## Y2TiAlN (No. 123)
r²SCAN results
total magnetic moment per atom: 0.35 μB/atom

## RaSnO3 (No. 221)
r²SCAN results
density-of-states mass of conduction electrons: 0.16 mₑ
conduction band effective density of states Nc at room temperature: 1.6e+18 cm^-3
energy separation to the next conduction band: 4.96 eV
hole eff. mass: 2.1 mₑ
DOS effective mass m*_DOS (holes): 9.2 mₑ
effective density of states for holes at room temperature: 6.9e+20 cm^-3

## MoCrRuPt (Pmmm)
r²SCAN results
44 component of the elastic stiffness tensor in Voigt notation: 178 GPa
55 component of the elastic stiffness tensor in Voigt notation: 193 GPa
66 component of the elastic stiffness tensor in Voigt notation: 153 GPa

## Mg5ZnGa4 (No. 123)
r²SCAN results
volume per atom: 18.4 Å^3/atom

## MgRhGa (No. 107)
r²SCAN results
formation energy from the elements: -0.54 eV per atom

## MnPd8Ge2 (Cm)
r²SCAN results
nearest-neighbour Pd–Ge distance: 2.47 angstrom
nearest-neighbour Mn–Pd distance: 2.57 angstrom

## Ti2Pd2InBi (No. 122)
r2SCAN shifted to the HSE06 gap results
refractive index extrapolated to infinite wavelength: 4.89
electronic contribution to the dielectric constant: 23.9
refractive index at 589 nm: 4.41
double refraction at long wavelengths: 0.023
birefringence at 589 nm: 0.051
threshold energy for direct absorption of 1 per micrometer: 0.97 eV

## BeGeAsP (Cc)
r2SCAN shifted to the HSE06 gap results
refractive index extrapolated to infinite wavelength: 3.16
electronic contribution to the dielectric constant: 9.97
refractive index at 589 nm: 3.55
double refraction at long wavelengths: 0.074
birefringence at 589 nm: 0.131
threshold energy for direct absorption of 1 per micrometer: 2.59 eV

## Cs3La2NpTe6 (No. 12)
r2SCAN+rVV10 results
nearest-neighbour Np–Te distance: 3.19 angstrom
nearest-neighbour La–Te distance: 3.24 angstrom
nearest-neighbour Cs–Te distance: 3.80 angstrom

## Tm2Os3Ga10 (No. 127)
r²SCAN results
average QTAIM charge of Tm: 1.58 e
average QTAIM charge of Os: -1.26 e
average QTAIM charge of Ga: 0.06 e

## Pr3WO6(BO3) (No. 173)
r²SCAN results
electron effective mass: 3.40 mₑ

## CeTh3N4 (No. 65)
r²SCAN results
Drude plasma frequency: 4.21 eV
vF,rms: 4.87 ×10⁵ m/s
interconnect figure of merit ρλ: 15.4 ×10⁻¹⁶ Ω m²
minimum unscreened plasma frequency: 4.09 eV
largest principal plasma frequency: 4.29 eV
product of resistivity and electron mean free path along the most favourable axis: 14.7 ×10⁻¹⁶ Ω m²